First-principles data

## Sb2Se2Te (R-3m), ultrathin sheet, thickness 1 layer
r2SCAN+D3(BJ) results
hole effective mass mh* harmonically averaged over directions: 0.635 m_0

## K4ZnAsP (R3m)
PBE results
remark: doubtful
hole effective mass mh* harmonically averaged over directions: 2.272 m_0

## Zn5Se2Te3 (R3m)
PBE results
hole effective mass mh* harmonically averaged over directions: 0.195 m_0
Voigt–Reuss–Hill shear modulus: 23.63 GPa
VRH Young's modulus: 60.86 GPa
C11: 83.73 GPa
C12: 31.40 GPa

## ZrGe2Si3N8 (C2/m)
LDA results
remark: doubtful
hole effective mass mh* harmonically averaged over directions: 0.877 m_0

## MgCd5SSe2Te3 (Cm)
PBE results
hole effective mass mh* harmonically averaged over directions: 0.217 m_0
ΔH_mix relative to Cd6SSe2Te3 (Cm) and Mg6SSe2Te3 (Cm): 6.604 meV/atom

## TiGe2O6 (C2)
PBEsol results
remark: doubtful
hole effective mass mh* harmonically averaged over directions: 3.948 m_0

## MgZnInAl3O8 (Cm)
PBE results
remark: doubtful
hole effective mass mh* harmonically averaged over directions: 4.367 m_0

## BN (P-6m2), ultrathin sheet, thickness 1 layer
rev-vdW-DF2 results
hole effective mass mh* harmonically averaged over directions: 0.645 m_0

## KLaZrTiO6 (I-4)
PBEsol results
hole effective mass mh* harmonically averaged over directions: 1.227 m_0

## Mo4SSe7 (Cm), ultrathin sheet, 2-layer slab
r2SCAN+D3(BJ) results
hole effective mass mh* harmonically averaged over directions: 1.312 m_0

## ZnPS3 (C2/m)
GLLB-SC results
hole effective mass mh* harmonically averaged over directions: 0.715 m_0

## BaSrZrTiO6 (F-43m)
r2SCAN results
remark: doubtful
hole effective mass mh* harmonically averaged over directions: 1.242 m_0

## YInAl10N12 (P-1)
PBE results
remark: doubtful
hole effective mass mh* harmonically averaged over directions: 0.868 m_0

## Si3Ge3N8 (R-3m)
PBE results
hole effective mass mh* harmonically averaged over directions: 0.834 m_0
ΔH_mix relative to Si3N4 (Fd-3m) and Ge3N4 (Fd-3m): -22.59 meV/atom

## Na2LiBi3S6 (C2/m)
optB88-vdW results
remark: doubtful
hole effective mass mh* harmonically averaged over directions: 0.869 m_0

## GeSiS2O2 (C2)
PBE results
hole effective mass mh* harmonically averaged over directions: 1.292 m_0

## Zn3Ga2GeO8 (Cm)
PBE+D3(BJ) results
remark: doubtful
hole effective mass mh* harmonically averaged over directions: 1.210 m_0

## KLaSiCO6 (Pmn2_1)
PBE+D3(BJ) results
hole effective mass mh* harmonically averaged over directions: 1.875 m_0

## InB5N6 (Cm)
PBE results
remark: doubtful
hole effective mass mh* harmonically averaged over directions: 1.019 m_0

## NaLiTaNbO6 (R3)
LDA results
remark: doubtful
hole effective mass mh* harmonically averaged over directions: 2.190 m_0

## InAlS3 (Cc)
LDA results
hole effective mass mh* harmonically averaged over directions: 1.314 m_0

## ScInAl2O6 (R3)
revPBE results
remark: doubtful
hole effective mass mh* harmonically averaged over directions: 4.709 m_0

## Al7GaTe4Se4 (R3m)
LDA results
hole effective mass mh* harmonically averaged over directions: 0.287 m_0

## Al5GaP2As4 (Cm)
rev-vdW-DF2 results
hole effective mass mh* harmonically averaged over directions: 0.252 m_0

## W2Se3Te (C2/m), sheet, 1 layer
LAK results
hole effective mass mh* harmonically averaged over directions: 0.425 m_0

## ScNbO4 (I-4m2)
PBEsol results
remark: doubtful
hole effective mass mh* harmonically averaged over directions: 2.070 m_0

## YScInN3 (I4mm)
PBEsol results
hole effective mass mh* harmonically averaged over directions: 0.378 m_0
Voigt–Reuss–Hill shear modulus: 109.1 GPa
VRH Young's modulus: 271.7 GPa
C11: 345.1 GPa
C12: 74.72 GPa

## K8SnSi3O12 (Pm)
r2SCAN results
remark: doubtful
hole effective mass mh* harmonically averaged over directions: 1.700 m_0

## MgGeO3 (C2/m)
PBEsol results
remark: doubtful
hole effective mass mh* harmonically averaged over directions: 8.447 m_0

## Al2ZrO5 (Cmcm)
mBJ results
hole effective mass mh* harmonically averaged over directions: 1.465 m_0

## In4AlP2As3 (I-4m2)
vdW-DF-cx results
hole effective mass mh* harmonically averaged over directions: 0.096 m_0

## SrPbO3 (Imma)
PBEsol results
remark: doubtful
hole effective mass mh* harmonically averaged over directions: 0.769 m_0